Calculated properties

PBE predicts that monoclinic Lu₂Mo₃Si₄ (P2₁/c) has a formation enthalpy of -0.68 eV/atom.
r2SCAN predicts that monoclinic Na₃Co₂FeO₆ (C2/m) has a formation enthalpy of -1.62 eV/atom.
PBEsol predicts that tetragonal LaRhAsO (P4/nmm) has a formation enthalpy of -2.01 eV/atom.
r2SCAN predicts that hexagonal HfTaCo₆Be₂B₂ (P6/mmm) has a formation enthalpy of -0.31 eV/atom.
PBE predicts that hexagonal YRu₃B₂ (P6/mmm) has a formation enthalpy of -0.46 eV/atom.
r2SCAN predicts that tetragonal Ni₂ZnAl (P4/mmm) has a formation enthalpy of -0.47 eV/atom.
PBE gives tetragonal CeIr₂Ge₂ (P4/nmm) a formation enthalpy of -0.76 eV/atom.
r²SCAN+U predicts that Be2V3F13 (R-3m) has a formation enthalpy of -3.27 eV/atom.
r2SCAN predicts that tetragonal barium aluminate (BaAl₂O₄) (I4̄) has a formation enthalpy of -3.29 eV/atom. Measurements on BaAl2O4 (P63) find a formation enthalpy of -557.88 kcal/mol (298 K).
r2SCAN gives L12 LaPb3 (Pm-3m) a formation enthalpy of -0.55 eV/atom. As measured, LaPb3 (Pm-3m) has a formation enthalpy of -49.18 kcal/mol (AuCu3 type, 298 K, DTA).
r2SCAN predicts that trigonal Rb₃NiO₂ (P3₁21) has a formation enthalpy of -1.10 eV/atom.
r2SCAN predicts that cubic sodium chlorate (NaClO₃) (P2₁3) has a formation enthalpy of -0.73 eV/atom. Experiment gives it a formation enthalpy of -83.6 kcal/mol (291 K).